Simulation summary

## clean α-Al2O3(0001), reaction Al* + BBr3(g) → [1 B in Al's place]* + AlBr3(g) at a top Al atom (originally bonded to 3 O), 1.37 nm^2 surface supercell
rev-vdW-DF2//r2SCAN+rVV10 results
remark: not checked against measurements
reaction energy of the conversion: -1.97 eV

## bare wurtzite ZnO(10-10), reaction Zn* + TaF5(g) → [1 Ta in Zn's place, with 3 F adsorbed]* + ZnF2(g) at a top Zn atom (originally bonded to 3 O), 1.34 nm² cell
HSE06-D3(BJ)//r2SCAN+rVV10 results
remark: not checked against measurements
reaction energy of the conversion: -0.57 eV

## clean (-111) facet of m-HfO2, reaction Hf* + 2 GaCl3(g) → [2 Ga in Hf's place, with 2 Cl adsorbed]* + HfCl4(g) at a top Hf atom (originally bonded to 6 O), 1.31 nm^2 surface supercell
r2SCAN+rVV10 results
remark: not checked against measurements
reaction energy of the conversion: -0.94 eV